Calculated properties

When CsNaLiAs (cesium sodium lithium arsenide) (R3m) is calculated with LDA (remark: doubtful: the gap is so narrow that the bands may be crossed or inverted), the computed smallest valence-to-conduction band gap at the same k-point is 0.117 eV.
When PtS3Se3Sn2 (P3m1) ([0001] axis strained uniaxially by -2.4%) is calculated with r²SCAN+rVV10, the E_strained − E_unstrained is 1.102 meV per atom and the uniaxial stress σ (positive in tension) is -0.657 GPa.
We ran PBEsol on Cd4Zn3Te7 (cadmium zinc telluride) (R3m) and found that its C13 is 29.17 GPa, its C33 is 79.63 GPa, its C44 is 14.85 GPa, its VRH Poisson's ratio is 0.329, its longitudinal wave speed c_L in a polycrystal is 3.395 km s⁻¹ and its aggregate shear-wave velocity V_S is 1.715 km s⁻¹.
We ran LDA on W4CuAgAl6 (C2/m) and found that its V/N is 14.5 A^3/atom.